First-principles data

With DD-PBE0, we obtain for H interstitial in an amorphous In-Sn mixed oxide (In:Sn = 5:1 by moles of metal) (site mean) (remark: a learned potential made the glass; leaves out levels buried in the valence band, so may be too shallow) a filled Kohn-Sham level of H relative to the conduction band minimum (charge -1) of -2.07 eV.